At the DFT-r2SCAN level, H(i) migration in NbN (space group P-6m2, No. 187) (at the highest saddle for diffusion in three dimensions, H next to 1 N, host N displaced off the lattice sites) shows a closest H-N contact of 1.04 Å, a distance from H to the nearest ideal N lattice site (vacant) of 0.80 Å and a H jump distance of 2.97 Å.